Simulation summary

| Compound | Space group | Method | Remark | E_f [eV/atom] |
|---|---|---|---|---|
| intermetallic Ti5Au | Cmmm, no. 65 | DFT-r2SCAN | - | -0.2 |
| intermetallic CrAlGa3 | R-3m, no. 166 | DFT-HSE06 | - | 0.0 |
| LiAg3TiSe2S2 | Cmm2 | SevenNet-0+D3(BJ) (machine-learned potential) | - | -0.6 |
| potassium sodium copper selenide (KNaCu2Se2) | P-3m1, no. 164 | LAK | doubtful: it includes the strain energy of another functional's geometry | -0.8 |
| Li2TeIBr5 | Cm, no. 8 | rVV10 | - | -1.1 |
| intermetallic Ti2Pd3Ag | P4mm, no. 99 | DFT-HSE06 | doubtful: it includes the strain energy of another functional's geometry | -0.6 |
| SnSi3C2Ge2 | Pmm2, no. 25 | optB88-vdW | doubtful: it includes the strain energy of another functional's geometry | 0.4 |
| BeCdSn2SbAs3 | Cm, no. 8 | r²SCAN+rVV10 | doubtful: it includes the strain energy of another functional's geometry | -0.1 |